Computed values

Within r²SCAN, a Ga atom (with a share of the trapped electrons; neighbours O at 1.88, 1.91, 2.03 and 2.16 Å; nearest metal Ga at 2.44 Å; 1.58 Å from the defect) at an O vacancy (charge 0; the missing O was bonded to 1 In and 2 Ga; nearest metals Ga at 1.6 Å, Ga at 1.8 Å, In at 2.5 Å, Ga at 3.0 Å and Zn at 3.2 Å) in amorphous oxide with a metal composition of In:Ga:Zn = 1:3:2 (remark: such values missed their lab check; a learned potential made the glass) is found to have a C_Q(⁷¹Ga) of -14.9 MHz and a quadrupolar asymmetry parameter η_Q of 0.57. Within HSE06 on r2SCAN geometries, a Ga atom (neighbours O at 1.86, 1.86, 1.91 and 2.11 Å; H at 1.63 Å; nearest metal Zn at 2.97 Å; 1.63 Å from the defect) at an O vacancy holding one H (charge -1; as H on metal; the missing O was bonded to 1 In, 2 Ga and 1 Zn; nearest metals Ga at 1.6 Å, Ga at 1.8 Å, Zn at 2.5 Å, In at 2.8 Å and Ga at 3.3 Å) in amorphous oxide with a metal composition of In:Ga:Zn = 2:3:1 (remark: such values missed their lab check; a learned potential made the glass; metals trap two of the electrons, and in HSE06 such forms are almost never as stable as charge +1) is found to have a C_Q(⁷¹Ga) of -12.1 MHz and a quadrupolar asymmetry parameter η_Q of 0.51. Within r2SCAN with semicore states, a Ga atom (bonded to 4 O at 1.82 to 1.88 Å) (the 3rd highest in coupling of 3 such) in amorphous oxide with a metal composition of In:Ga:Zn = 1:4:1 (defect-free, quenched sample 6) (remark: such values missed their lab check; a learned potential made the glass) is found to have a C_Q(⁷¹Ga) of -14.3 MHz. Within LAK on r2SCAN geometries, a Ga atom (bonded to 4 O; 3.15 Å from the defect) at interstitial H (charge -1; as a hydroxyl; nearest metals Zn at 2.5 Å, Ga at 2.7 Å, Zn at 2.7 Å, In at 2.9 Å and In at 2.9 Å) in amorphous oxide with a metal composition of In:Ga:Zn = 2:1:3 (remark: such values missed their lab check; a learned potential made the glass; it may ionize in a larger cell; metals trap two of the electrons, and in HSE06 such forms are almost never as stable as charge +1; includes a lasting rearrangement of the glass) is found to have a C_Q(⁷¹Ga) of -14.4 MHz.